Calculated properties

crystal & system & functional & result \\
\hline
[Zn(NH$_3$)$_3$(H$_2$O)$_3$]²⁺(aq) & distorted octahedral coordination, spin singlet & ωB97M-V/SMD//B3LYP-D4 with no outer waters & intrinsic atomic orbital charge on Zn 1.54 e; mean intrinsic atomic orbital charge per ammonia ligand 0.10 e; mean intrinsic atomic orbital charge per water ligand 0.05 e; intrinsic atomic orbital charge on the most positive H 0.426 e \\
[Zn(HO$_2$)(OH)(H$_2$O)$_3$] species in an aqueous medium & distorted trigonal bipyramidal, singlet, ligand bound by 1 O, protonated at O; ligand, in any protonation state: peroxide & ωB97M-V/SMD//B3LYP-D4 with no outer waters & intrinsic atomic orbital charge on Zn 1.54 e; intrinsic atomic orbital charge on the HO2 ligand -0.80 e; mean intrinsic atomic orbital charge per water ligand 0.03 e; intrinsic atomic orbital charge on the hydroxide ligand -0.84 e; intrinsic atomic orbital charge on the most positive H 0.434 e \\
aqueous [Zn(C$_6$H$_5$O$_7$)(OH)(H$_2$O)]²⁻ ion & distorted trigonal bipyramidal, singlet, ligand bound by 1 alcohol OH and 2 carboxyl O, protonated at coordinated alcohol O; ligand, in any protonation state: citrate & ωB97M-V/SMD//B3LYP-D4 with no outer waters & intrinsic atomic orbital charge on Zn 1.55 e; intrinsic atomic orbital charge on the citrate ligand -2.76 e; intrinsic atomic orbital charge on the hydroxide ligand -0.83 e; intrinsic atomic orbital charge on the water ligand 0.05 e; intrinsic atomic orbital charge on the most positive H 0.429 e \\
[Zn(C$_8$H$_4$O$_4$)(H$_2$O)$_5$] species in an aqueous medium & octahedral, singlet, ligand bound by 1 carboxyl O; ligand, in any protonation state: phthalate & ωB97M-V/SMD//B3LYP-D4 with no outer waters & intrinsic atomic orbital charge on Zn 1.56 e; intrinsic atomic orbital charge on the phthalate ligand -1.65 e; mean intrinsic atomic orbital charge per water ligand 0.02 e; intrinsic atomic orbital charge on the most positive H 0.435 e \\
aqueous [Zn(C3H4N2)2(H2O)4]²⁺ & octahedral, singlet, ligand bound by 2 ring N, protonated at ring N ×2; ligand, in any protonation state: pyrazole & ωB97M-V/SMD//B3LYP-D4 with no outer waters & intrinsic atomic orbital charge on Zn 1.55 e; mean intrinsic atomic orbital charge per pyrazole ligand 0.09 e; mean intrinsic atomic orbital charge per water ligand 0.07 e; intrinsic atomic orbital charge on the most positive H 0.433 e \\
[Zn(C$_2$H$_3$O$_3$)(H$_2$O)$_4$]+ in water & octahedral, singlet, ligand bound by 1 alcohol OH and 1 carboxyl O, protonated at coordinated alcohol O; ligand, in any protonation state: glycolate & ωB97M-V/SMD//B3LYP-D4 with no outer waters & intrinsic atomic orbital charge on Zn 1.57 e; intrinsic atomic orbital charge on the glycolate ligand -0.84 e; mean intrinsic atomic orbital charge per water ligand 0.07 e; intrinsic atomic orbital charge on the most positive H 0.437 e \\
aqueous [Zn(C6H4N3)(H2O)5]⁺ & octahedral, singlet, ligand bound by 1 ring N; ligand, in any protonation state: benzotriazole & ωB97M-V/SMD//B3LYP-D4 with no outer waters & intrinsic atomic orbital charge on Zn 1.56 e; intrinsic atomic orbital charge on the benzotriazole ligand -0.77 e; mean intrinsic atomic orbital charge per water ligand 0.04 e; intrinsic atomic orbital charge on the most positive H 0.437 e \\
[ZnCl$_3$(H$_2$O)]⁻(aq) & tetrahedral configuration, multiplicity 1 & ωB97M-V/SMD//B3LYP-D4 with no outer waters & intrinsic atomic orbital charge on Zn 1.43 e; mean intrinsic atomic orbital charge per Cl ligand -0.83 e; intrinsic atomic orbital charge on the water ligand 0.06 e; intrinsic atomic orbital charge on the most positive H 0.435 e \\
aqueous [Zn(C$_{10}$H$_{12}$N$_2$O$_8$)]²⁻ ion & distorted octahedral, singlet, ligand bound by 2 amine N and 4 carboxyl O; ligand, in any protonation state: ethylenediaminetetraacetate & ωB97M-V/SMD//B3LYP-D4 with no outer waters & intrinsic atomic orbital charge on Zn 1.53 e; intrinsic atomic orbital charge on the ethylenediaminetetraacetate ligand -3.53 e \\
[Zn(C$_4$H$_4$O$_6$)(OH)(H$_2$O)$_3$]⁻(aq) & distorted trigonal bipyramidal, singlet, ligand bound by 1 carboxyl O, protonated at alcohol O ×2; ligand, in any protonation state: L-tartrate & ωB97M-V/SMD//B3LYP-D4 with no outer waters & intrinsic atomic orbital charge on Zn 1.55 e; intrinsic atomic orbital charge on the L-tartrate ligand -1.74 e; mean intrinsic atomic orbital charge per water ligand 0.01 e; intrinsic atomic orbital charge on the hydroxide ligand -0.83 e; intrinsic atomic orbital charge on the most positive H 0.428 e \\
[Zn(C$_4$H$_4$O$_5$)(H$_2$O)$_5$] species in an aqueous medium & octahedral, singlet, ligand bound by 1 carboxyl O, protonated at alcohol O; ligand, in any protonation state: L-malate & ωB97M-V/SMD//B3LYP-D4 with no outer waters & intrinsic atomic orbital charge on Zn 1.56 e; intrinsic atomic orbital charge on the L-malate ligand -1.64 e; mean intrinsic atomic orbital charge per water ligand 0.01 e; intrinsic atomic orbital charge on the most positive H 0.432 e \\
[Zn(C$_2$H$_3$N)(H$_2$O)$_5$]²⁺(aq) & octahedral, singlet, ligand bound by 1 N; ligand, in any protonation state: acetonitrile & ωB97M-V/SMD//B3LYP-D4 with no outer waters & intrinsic atomic orbital charge on Zn 1.57 e; intrinsic atomic orbital charge on the acetonitrile ligand 0.09 e; mean intrinsic atomic orbital charge per water ligand 0.07 e; intrinsic atomic orbital charge on the most positive H 0.436 e \\
[Zn(C$_2$H$_3$N$_3$)$_2$(H$_2$O)$_4$]²⁺(aq) & octahedral, singlet, ligand bound by 2 ring N, protonated at ring N ×2; ligand, in any protonation state: 1,2,4-triazole & ωB97M-V/SMD//B3LYP-D4 with no outer waters & intrinsic atomic orbital charge on Zn 1.55 e; mean intrinsic atomic orbital charge per 1,2,4-triazole ligand 0.15 e; mean intrinsic atomic orbital charge per water ligand 0.04 e; intrinsic atomic orbital charge on the most positive H 0.432 e \\
[ZnCl(H$_2$O)$_5$]+ in water & octahedral structure, 2S + 1 = 1 & ωB97M-V/SMD//B3LYP-D4 with no outer waters & intrinsic atomic orbital charge on Zn 1.53 e; intrinsic atomic orbital charge on the Cl ligand -0.82 e; mean intrinsic atomic orbital charge per water ligand 0.06 e; intrinsic atomic orbital charge on the most positive H 0.431 e \\
aqueous [Zn(C$_3$H$_2$O$_4$)$_2$(H$_2$O)]²⁻ ion & trigonal bipyramidal, singlet, ligand bound by 4 carboxyl O; ligand, in any protonation state: malonate & ωB97M-V/SMD//B3LYP-D4 with no outer waters & intrinsic atomic orbital charge on Zn 1.56 e; mean intrinsic atomic orbital charge per malonate ligand -1.81 e; intrinsic atomic orbital charge on the water ligand 0.06 e; intrinsic atomic orbital charge on the most positive H 0.434 e \\
[Zn(C$_3$H$_{10}$N$_2$)(H$_2$O)$_4$]²⁺(aq) & octahedral, singlet, ligand bound by 2 amine N; ligand, in any protonation state: 1,3-diaminopropane & ωB97M-V/SMD//B3LYP-D4 with no outer waters & intrinsic atomic orbital charge on Zn 1.54 e; intrinsic atomic orbital charge on the 1,3-diaminopropane ligand 0.22 e; mean intrinsic atomic orbital charge per water ligand 0.06 e; intrinsic atomic orbital charge on the most positive H 0.431 e \\
aqueous [Zn(CH2N5)(H2O)5]⁺ & octahedral, singlet, ligand bound by 1 ring N; ligand, in any protonation state: 5-aminotetrazolate & ωB97M-V/SMD//B3LYP-D4 with no outer waters & intrinsic atomic orbital charge on Zn 1.56 e; intrinsic atomic orbital charge on the 5-aminotetrazolate ligand -0.78 e; mean intrinsic atomic orbital charge per water ligand 0.04 e; intrinsic atomic orbital charge on the most positive H 0.435 e \\
aqueous [Zn(OH)$_4$]²⁻ ion & tetrahedral configuration, multiplicity 1 & ωB97M-V/SMD//B3LYP-D4 with no outer waters & intrinsic atomic orbital charge on Zn 1.52 e; mean intrinsic atomic orbital charge per hydroxide ligand -0.88 e; intrinsic atomic orbital charge on the most positive H 0.360 e \\
aqueous [ZnCl$_4$]²⁻ ion & tetrahedral configuration, multiplicity 1 & ωB97M-V/SMD//B3LYP-D4 with no outer waters & intrinsic atomic orbital charge on Zn 1.40 e; mean intrinsic atomic orbital charge per Cl ligand -0.85 e \\
[Zn(C$_2$H$_8$N$_2$)(H$_2$O)$_4$]²⁺(aq) & octahedral, singlet, ligand bound by 2 amine N; ligand, in any protonation state: ethylenediamine & ωB97M-V/SMD//B3LYP-D4 with no outer waters & intrinsic atomic orbital charge on Zn 1.54 e; intrinsic atomic orbital charge on the ethylenediamine ligand 0.21 e; mean intrinsic atomic orbital charge per water ligand 0.06 e; intrinsic atomic orbital charge on the most positive H 0.433 e \\
[Zn(C$_6$H$_5$O$_2$)(H$_2$O)$_4$]+ in water & octahedral, singlet, ligand bound by 1 phenolic O and 1 phenolic OH, protonated at coordinated phenolic O; ligand, in any protonation state: catecholate & ωB97M-V/SMD//B3LYP-D4 with no outer waters & intrinsic atomic orbital charge on Zn 1.56 e; intrinsic atomic orbital charge on the catecholate ligand -0.82 e; mean intrinsic atomic orbital charge per water ligand 0.06 e; intrinsic atomic orbital charge on the most positive H 0.436 e \\
[Zn(C$_3$H$_6$NO$_3$)(H$_2$O)$_4$]+ in water & octahedral, singlet, ligand bound by 1 amine N and 1 carboxyl O, protonated at alcohol O; ligand, in any protonation state: L-serinate & ωB97M-V/SMD//B3LYP-D4 with no outer waters & intrinsic atomic orbital charge on Zn 1.55 e; intrinsic atomic orbital charge on the L-serinate ligand -0.73 e; mean intrinsic atomic orbital charge per water ligand 0.04 e; intrinsic atomic orbital charge on the most positive H 0.433 e \\
aqueous [ZnF2(H2O)4] & octahedral, singlet & ωB97M-V/SMD//B3LYP-D4 with no outer waters & intrinsic atomic orbital charge on Zn 1.58 e; mean intrinsic atomic orbital charge per F ligand -0.89 e; mean intrinsic atomic orbital charge per water ligand 0.05 e; intrinsic atomic orbital charge on the most positive H 0.426 e \\